DFT results

compound	space group	system	observed	method	remark	result
BAlN₂	-	thin film exposing the (112̄0) face, around 9 Å in thickness, indices relative to the ordered structure's axes, outermost Al exchanged for Sb	-	PBE0@PBE	-	electron affinity 1.13 eV
BAl₃P₂As₂	P3m1, No. 156	-	-	r²SCAN	-	lattice constant a 3.777 Å; lattice constant c 12.60 Å
ZnMgSe₂	R3m, No. 160	-	-	GGA-PBEsol	-	lattice constant a 4.082 Å; lattice constant c 20.13 Å; density 4.247 g/cm³; mean distance to the nearest neighbour 2.472 Å; shortest distance between two atoms 2.438 Å
Si2CGe	P3m1	neutral Si-on-C antisite, 36-atom cell	-	LDA	-	density of states within about 0.4 eV of the Fermi level 0.207 states/eV per atom
sphalerite (zinc monosulfide)	-	neutral point defect V(Zn), 32-atom host supercell	undoped ZnS (β, F-43m): band gap = 3.6 eV (0 K)	RPBE	doubtful: the moment doesn't fit the electron count, so bands are partly filled on this k-mesh	calculated widest gap near the Fermi level 2.381 eV; calculated gap between filled and empty levels 0.000 eV
NbTaCN(010) slab	Cm, No. 8	7.5 Å thick film	-	r²SCAN	-	density of states within about 0.2 eV of the Fermi level 0.639 states/eV per atom
As4S2Se2BrCl3	Pm	-	-	LDA	-	electron effective mass 0.37 m_e
Mg3Cd	P63/mmc	(0001) surface, 12.7 Å film	-	GGA-PBE	-	density of states within about 0.2 eV of the Fermi level 0.421 states/eV per atom
titanium orthosilicate(100) slab	Cmmm, No. 65	9.4 Å thick film	-	PBEsol+U	doubtful: it includes the strain energy of another functional's geometry	surface energy 1.05 J/m2
SnPb₂Se₃(112̄0) slab	P3̄m1, No. 164	4.3 Å thick film	-	revTPSS	-	ionization potential 4.61 eV
InSbSeTe₂	R3m, No. 160	freestanding sheet, 2 ML	-	PBE+D3(BJ)	-	calculated band gap 0.00 eV
orthorhombic zinc monoantimonide(100) slab	Pbca, No. 61	9.4 Å thick film	-	GGA-PBE	-	mean distance to the nearest neighbour 2.651 Å; distance between the film's outermost nuclei 8.765 Å; shortest distance between two atoms 2.607 Å